Simulation summary

* OH-terminated amorphous SiO2 (4.1 OH nm⁻²), Cl atom (in a molecule with no bond to the surface; bonded to 3 F) of intact adsorbed ClF3, adsorbate coverage of 0.69 per nm²: HSE06 ΔSCF on r2SCAN+rVV10 geometries (remark: its lab check passed, but had no case like this; one small patch, and a learned potential made the glass; the surface is metastable, as it has a lower form; less sure, as electrons probably drifted into a level that the hole pulls down; a charge-transfer final state, so the main line may lie higher) Cl 2p3/2 core-electron binding energy (CEBE) from the adsorbate-free substrate's vacuum level on a scale anchored to one measured line 211.77 eV
* Si(100)-(2×1) slab with one OH at the same end of every dimer in a row and one H at the opposite end, Cl atom (bonded to Ta; one of 5 alike) of intact adsorbed TaCl5, adsorbate coverage of 0.85 per nm²: HSE06 ΔSCF on r2SCAN+rVV10 geometries (remark: its lab check passed, but had no case like this) Cl 2p3/2 core-electron binding energy (CEBE) from the adsorbate-free substrate's vacuum level on a scale anchored to one measured line 203.48 eV
* adsorbate-free Ru(0001), Cl atom (in BCl2; bonded to B, and to Ru of the surface; one of 2 alike) of reacted BCl3 (split into BCl2 (on Ru) and Cl (on Ru)), adsorbate coverage of 0.99 per nm²: RPBE ΔSCF on r2SCAN+rVV10 geometries (remark: its lab check passed, but had no case like this; other products may be lower) Cl 2p3/2 core-level binding energy relative to EF (calibrated against one experimental peak) 199.15 eV